| compound | case | functional | remark | log10 of the fractional coverage of physisorbed or chemisorbed intact molecules in equilibrium with the gas at 250 °C, not counting reactions |
|---|---|---|---|---|
| bare TiN(100) | H2 adsorbed on a full inhibitor layer of CF3COOH (bound by CF3COOH → C2O2F3* + ½ H2; 5.6 per nm²), 1.78 nm² cell, gas at 10 Pa | transition-state theory on r2SCAN+rVV10 | this method missed its lab check on layers' densities and losses | -6.5 |
| W(110) with a (2×1) overlayer of 0.5 ML O in threefold hollow sites | tetrakis(dimethylamido)hafnium adsorbed on a full inhibitor layer of (dimethylamino)trimethylsilane (bound by SiMe3(NMe2) → SiC3H9* + C2H6N*; 1.2 per nm²), 10 Pa gas pressure, 1.70 nm² cell | transition-state theory on r2SCAN+rVV10 | not checked against measurements; with estimated vibrations | -7.3 |
| HfO2(-111) (monoclinic, hydroxylated, terminal OH 2.3/nm², bridging OH 2.3/nm²) | HfCl4 adsorbed on a full inhibitor layer of butanethiol (bound by BuSH + OH* → C4H9S* + H2O; 3.8 per nm²), less one molecule per cell,, 10 Pa gas pressure, 1.31 nm² cell | transition-state theory on r2SCAN+rVV10 | not checked against measurements; with estimated vibrations | 0.0 |
| α-cristobalite SiO2(101) with 4.9 Cl per nm² | bis(cyclopentadienyl)ruthenium adsorbed, 1.63 nm² cell, gas at 10 Pa | transition-state theory on optB88-vdW//r2SCAN+rVV10 | not checked against measurements | -7.2 |
| Cu(111) (clean surface) | bis(diethylamino)silane adsorbed on a full inhibitor layer of butanethiol (bound by BuSH → C4H9S* + ½ H2; 6.1 per nm²), 10 Pa gas pressure, 1.48 nm² cell | transition-state theory on r2SCAN+rVV10 | not checked against measurements; with estimated vibrations | -11.3 |
| Ru(0001) (clean surface) | dicobalt hexacarbonyl tert-butylacetylene adsorbed on a full inhibitor layer of butanethiol (bound by BuSH → C4H9S* + ½ H2; 5.7 per nm²), 10 Pa gas pressure, 1.57 nm² cell | transition-state theory on optB88-vdW//r2SCAN+rVV10 | not checked against measurements; with estimated vibrations | -7.1 |